First-principles data

## SnGe6Pb (Pm), +1% biaxial strain in the (100) plane
PBE results
unit-cell edge length a: 7.380 Å
b-axis lattice constant: 4.310 Å
unit-cell parameter c: 7.526 Å
mass per unit volume: 5.612 g/cm^3
avg. NN distance rNN: 2.569 Å
smallest first-neighbour distance of lead: 2.710 Å

## CuSbS2 (R-3m)
PBEsol results
unit-cell edge length a: 3.777 Å
unit-cell parameter c: 17.62 Å
mass per unit volume: 5.708 g/cm^3
avg. NN distance rNN: 2.577 Å
measured: CuSbS2 (chalcostibite, Pnma): density 5.01 g/cm³ (calculated from X-ray cell)

## PbCdBr4, 2D slab
PBEsol results
unit-cell edge length a: 4.120 Å
b-axis lattice constant: 7.325 Å
avg. NN distance rNN: 2.818 Å
vertical height h between the lowest and highest atoms: 3.297 Å
smallest first-neighbour distance of bromine: 2.769 Å
distance from bromine to the furthest atom in its first coordination sphere: 3.015 Å

## Fe3Sn (P6_3/mmc), FM spin arrangement
PBEsol results
unit-cell edge length a: 5.364 Å
unit-cell parameter c: 4.249 Å
mass per unit volume: 8.979 g/cm^3
avg. NN distance rNN: 2.503 Å
measured: Fe3Sn (D0_19, P63/mmc): a = 5.46, c = 4.36 Å (phase stable 760-900 C)

## LuInTa2O8 (P2), biaxially strained by +3% in the (001) plane
r2SCAN results
unit-cell edge length a: 5.078 Å
b-axis lattice constant: 5.938 Å
unit-cell parameter c: 5.053 Å
mass per unit volume: 8.499 g/cm^3
avg. NN distance rNN: 1.972 Å
smallest first-neighbour distance of oxygen: 1.895 Å

## alpha-Si3N4, biaxially strained by +0.5% in the (0001) plane
PBEsol results
unit-cell edge length a: 7.813 Å
unit-cell parameter c: 5.619 Å
mass per unit volume: 3.137 g/cm^3
avg. NN distance rNN: 1.735 Å
smallest first-neighbour distance of silicon: 1.729 Å
distance from silicon to the furthest atom in its first coordination sphere: 1.756 Å
measured: unstrained Si3N4 (α, P31c): a = 7.759, c = 5.613 Å, density 3.2 g/cm³ (300 K)

## K2PbSnBr6 (P4/m), P = 4 GPa
LDA results
unit-cell edge length a: 7.436 Å
unit-cell parameter c: 5.569 Å
mass per unit volume: 4.765 g/cm^3
avg. NN distance rNN: 2.869 Å

## 8H-SiC (P63mc), +1% biaxial strain in the (0001) plane
PBEsol results
unit-cell edge length a: 3.110 Å
unit-cell parameter c: 20.09 Å
mass per unit volume: 3.164 g/cm^3
avg. NN distance rNN: 1.891 Å
smallest first-neighbour distance of carbon: 1.890 Å
distance from carbon to the furthest atom in its first coordination sphere: 1.901 Å
measured: unstrained SiC (8H, P63mc): a = 3.078, c = 20.108 Å; unstrained SiC (phase not stated): density 3200 kg/m³ (filament)